MgCd4Te5 in R3m, at 300 K | r2SCAN+rVV10 | median heat-carrier MFP 130 nm | median heat-carrier speed 1.6 km s⁻¹ | median phonon lifetime (heat-carrying modes) 80 ps
tetragonal Zn2PtO4 in P4322, temperature: 300 K | DFT (r2SCAN) | median heat-carrier MFP 250 nm | median heat-carrier speed 2.8 km s⁻¹ | median phonon lifetime (heat-carrying modes) 71 ps
trigonal ordered Rb0.5K0.5ZnSb in P-3m1, temperature: 300 K | r2SCAN+rVV10 | median heat-carrier MFP 21 nm | median heat-carrier speed 2.1 km s⁻¹ | median phonon lifetime (heat-carrying modes) 11 ps
Mn3Cr2Si3O12 in Ia-3d, at 600 K | r2SCAN+U | median heat-carrier MFP 9.9 nm | median heat-carrier speed 3.7 km s⁻¹ | median phonon lifetime (heat-carrying modes) 2.4 ps
monoclinic Pt2IrO6 in C2/m, temperature: 600 K | r2SCAN+rVV10 | median heat-carrier MFP 58 nm | median heat-carrier speed 3.9 km s⁻¹ | median phonon lifetime (heat-carrying modes) 14 ps
Cd2Sn2SbP3 in C2, at 300 K | r2SCAN+rVV10 | median heat-carrier MFP 260 nm | median heat-carrier speed 2.2 km s⁻¹ | median phonon lifetime (heat-carrying modes) 110 ps
orthorhombic BaLaAgSe2S in Cmcm, temperature: 300 K | r2SCAN+rVV10 | median heat-carrier MFP 22 nm | median heat-carrier speed 1.8 km s⁻¹ | median phonon lifetime (heat-carrying modes) 13 ps
orthorhombic Y3Ge5 in Fdd2, temperature: 600 K | DFT (r2SCAN) | median heat-carrier MFP 7.4 nm | median heat-carrier speed 2.4 km s⁻¹ | median phonon lifetime (heat-carrying modes) 3.1 ps